Calculated properties

TiNiCuIn (F-43m)
functional: HSEsol
average DOS within approximately ±0.2 eV of the Fermi level: 0.321 states/eV per atom
Fermi velocity averaged over the Fermi surface: 4.544 10⁵ m/s
polycrystalline shear modulus in the Voigt-Reuss-Hill approximation: 58.65 GPa
Young's modulus (Voigt–Reuss–Hill average): 156.7 GPa
elastic stiffness constant C11: 200.7 GPa
elastic stiffness constant C12: 138.4 GPa

Sr₂HfZrO₆ (Pm)
functional: DFT-PBEsol
formation energy: -3.3 eV per atom

ZnCd₃Hg₂Se₄Te₂ (Cm)
functional: r²SCAN+rVV10
mean atomic volume: 29 Å3/atom

PbBrI (C2/m)
functional: r²SCAN+rVV10
theoretical direct gap E_g,dir: 2.750 eV

CdGa₄P₄Se (R3m), uniaxial strain ∥ [0001]: +1%
functional: DFT-PBEsol
lowest optical phonon frequency at Γ (imaginary shown as negative): 36.19 cm^-1

TaMoCoPt (Pmmm)
functional: r²SCAN+rVV10
average DOS within approximately ±0.2 eV of the Fermi level: 0.506 states/eV per atom
Fermi velocity averaged over the Fermi surface: 5.603 10⁵ m/s

Fe7CoN2 (I4/mmm)
functional: DFT-PBEsol
θ_D^el: 538.2 K

K₂TeCl₄ (I4/mmm)
functional: vdW-DF2
remark: without LO-TO splitting
top zone-centre optical mode: 233 cm^-1